DFT results

SevenNet-l3i5 (machine-learned potential) predicts that tetragonal Ni5CdP (space group P4/mmm) (constrained to the Ni5InP lattice) has a bulk modulus of 166 GPa.
r²SCAN gives fluorite-type PtAl2 a bulk modulus of 143 GPa.
GGA-PBEsol gives cubic MoMnFeAl (space group F-43m) a bulk modulus of 250 GPa.
MEAM (force field) gives Fe2Mn (space group P-3m1) a bulk modulus of 147 GPa.
LDA predicts that orthorhombic CTe2 (space group Cmce) (P = 0.5 GPa) has a bulk modulus of 11 GPa.
PET-OMat-S (machine-learned potential) gives Y8C2BiPb3 (space group Amm2) a bulk modulus of 64 GPa.
r²SCAN predicts that rhombohedral GaAl3N4 (space group R3m) has a bulk modulus of 208 GPa.
r²SCAN gives tetragonal Li2ZnSiS4 (space group I-4) a bulk modulus of 48 GPa.
PET-OMAD-S+D3(BJ) (machine-learned potential) gives monoclinic In2SeS (space group P2_1/m) a bulk modulus of 35 GPa.
r²SCAN gives tetragonal YMnC (space group P4_2/mmc) (remark: not the ground state) a bulk modulus of 111 GPa.
GGA-PBEsol gives tetragonal Nb2Al (space group I4/mmm) (constrained to the Nb2In lattice) a bulk modulus of 95 GPa.
GGA-PBEsol predicts that Pd4Co4Si3Ge (space group I4mm) has a bulk modulus of 208 GPa.
GGA-PBEsol gives orthorhombic VIrCoNi (space group Pmmm) a bulk modulus of 281 GPa.
PET-MAD-S 1.6 (machine-learned potential) gives tetragonal Zn3NbAu4 (space group P4/mmm) a bulk modulus of 124 GPa.
GGA-PBEsol gives rhombohedral TaPd (space group R-3m) a bulk modulus of 215 GPa.
r²SCAN gives rhombohedral Ga4C3 (space group R-3m) (constrained to the Al4C3 lattice) a bulk modulus of 213 GPa.